[r2SCAN] triclinic Ga2InAlS4Se2 [P1]: hole mass (harmonic mean over directions) = 0.941 m_e, highest zone-centre vibration of the computed cell = 429.7 cm⁻¹, energy of mixing from InGaS2Se and AlGaS2Se in the Cm structure = -1.952 meV/atom
[optB88-vdW] hexagonal AgKF2 [P63/mmc]: hole mass (harmonic mean over directions) = 5.759 m_e
[LMBJ] AgZn2AlO4 [I-42m] (remark: doubtful): hole mass (harmonic mean over directions) = 3.081 m_e
[LDA (VWN)] YBiO2I2 [P4mm]: hole mass (harmonic mean over directions) = 0.618 m_e
[PBEsol] Li3Lu2ScPt3Sn3 [Imm2] (remark: doubtful): hole mass (harmonic mean over directions) = 0.282 m_e
[HSE06] TiSiO4 [I-4m2] (remark: doubtful): hole mass (harmonic mean over directions) = 1.573 m_e
[r2SCAN] orthorhombic MgCaSr2O4 [Cmmm]: hole mass (harmonic mean over directions) = 1.064 m_e, highest zone-centre vibration of the computed cell = 527.9 cm⁻¹
[vdW-DF2] rhombohedral Sc2CF2 [R-3m] (remark: doubtful): hole mass (harmonic mean over directions) = 1.125 m_e
[optB88-vdW] trigonal Sn3S2Se4 [P3m1]: hole mass (harmonic mean over directions) = 0.595 m_e
[r2SCAN] rhombohedral Zr2Pt2GeSn [R3m]: hole mass (harmonic mean over directions) = 0.405 m_e
[PBEsol] Ga2S5 [I4/m] (remark: doubtful): hole mass (harmonic mean over directions) = 0.758 m_e
[BEEF-vdW] triclinic ordered Mo0.5W0.5O3 [P-1]: hole mass (harmonic mean over directions) = 2.497 m_e, energy of mixing from WO3 and MoO3 in the P21/c structure = 8.587 meV/atom
[SCAN+rVV10] orthorhombic Sc2Lu2S4Br3Cl [Fmm2] (remark: doubtful: the cell isn't fully relaxed): hole mass (harmonic mean over directions) = 0.627 m_e, energy of mixing from LuScS2Br2 and LuScS2Cl2 in the Pmm2 structure = 2.569 meV/atom
[WC] rhombohedral ScCsS2 [R-3m]: hole mass (harmonic mean over directions) = 0.501 m_e
[HISS] orthorhombic Sn2Ge3SeTe4 [Imm2] (remark: doubtful: the gap is so narrow that the bands may be inverted): hole mass (harmonic mean over directions) = 0.128 m_e
[MVS] K6O2Te [P-31m] (remark: doubtful): hole mass (harmonic mean over directions) = 9.177 m_e
[r2SCAN] Ca2Cd3Se4Te [Cm]: hole mass (harmonic mean over directions) = 0.575 m_e, highest zone-centre vibration of the computed cell = 202.2 cm⁻¹
[r2SCAN] monoclinic SrH2PbO2Cl2 [Cm]: hole mass (harmonic mean over directions) = 1.966 m_e, highest zone-centre vibration of the computed cell = 3770 cm⁻¹
[r2SCAN] rhombohedral ordered AlAs0.5P0.5 [R3m]: hole mass (harmonic mean over directions) = 0.339 m_e
[WC] trigonal CdNa2STe [P3m1]: hole mass (harmonic mean over directions) = 0.301 m_e
[PBEsol] monoclinic Ga3LuSiGe3O14 [C2/m]: hole mass (harmonic mean over directions) = 1.912 m_e, shear modulus (Hill average) = 49.74 GPa, Young's modulus (Hill average) = 137.3 GPa, highest zone-centre vibration of the computed cell = 943.0 cm⁻¹, Poisson's ratio (Hill average) = 0.380, longitudinal speed of sound in a polycrystal = 6.239 km/s
[HLE16] trigonal BeSrAsH [P3m1]: hole mass (harmonic mean over directions) = 1.481 m_e
[r2SCAN] Bi2Si2O7 [C2/m]: hole mass (harmonic mean over directions) = 0.930 m_e
[PBEsol] rhombohedral Zn4MgSe3Te2 [R3m]: hole mass (harmonic mean over directions) = 0.306 m_e